Simulation summary

Crystal, Symmetry, Case, Theory, Enthalpy of formation [eV/atom]
Ti2GeO6, I4_1/amd, -, HSEsol, -2.76
delafossite YCuO2, R-3m, -, r2SCAN meta-GGA, -2.60
Cs6Sb2Se7, P2_1, -, HSE06+D3, -1.06
ZnNaSbSe4, I-4, -, r2SCAN+rVV10, -0.56
SnHf4PbN3, R3m, -, r2SCAN meta-GGA, -1.26
LiHoS2, R-3m, -, r2SCAN meta-GGA, -2.13
Sb2Si15As16S15, P1, -, rev-vdW-DF2, -0.23
MoW2ZrScC5, P6_3mc, -, r2SCAN meta-GGA, -0.40
Ga2CaSrLi2N4, P2_1/c, -, r2SCAN meta-GGA, -0.80
Al2SbP, I-42d, -, r2SCAN+rVV10, -0.45
CuPt4Pd9Cr8Mg2, P4/mmm, -, r2SCANh, -0.41
KSi3As3, Pbam, -, r2SCAN meta-GGA, -0.34
Sn2(AsO4)(PO4)(OH)2·2H2O, P1, -, r2SCAN meta-GGA, -1.52
AlAuPd2, P4/nmm, -, r2SCAN meta-GGA, -0.62
Ce2N, R-3m, -, r2SCAN meta-GGA, -1.02
Er4Rh3Pt9, Pm-3m, -, r2SCAN meta-GGA, -1.02
La2SbN, Cmcm, -, r2SCAN meta-GGA, -1.50
VBa2I6, P2_1/c, -, r2SCAN+U+rVV10, -1.65
CdMg2S3, Cmc2_1, -, r2SCAN meta-GGA, -1.37
Ba6Pb7HgSe14, R-3, -, r2SCAN+rVV10, -1.33
TaGe, P2_13, -, r2SCAN meta-GGA, -0.32
Zn3SrO4, Cmc2_1, -, r2SCAN+rVV10, -1.95
Ta7Se4S9, R3, -, r2SCAN+rVV10, -1.15
K2MgSnO4, I-4, -, HSE06 hybrid DFT, -1.87
AlSr3LiSb2Se2, P2/m, -, r2SCAN+rVV10, -1.50
Al3YSe6, P-31c, -, r2SCAN meta-GGA, -1.31
ReBeON2H, Pm, -, r2SCAN+rVV10, -1.17
LaLuO3, Ibca, -, HSE06 hybrid DFT, -3.56
HgAgHf6, Pm-3, -, r2SCAN+rVV10, -0.02
Cd8SbAs15, C2, without spin polarization, r2SCAN+rVV10, -0.12
Hf12Ba5N18, P-31m, -, DFT-LDA, -1.82
Zr4MnN5, I4/m, -, r2SCAN meta-GGA, -1.69